FrOsF6 (R-3m) | r2SCANh | highest spin moment of any atom: 1.708 Bohr magnetons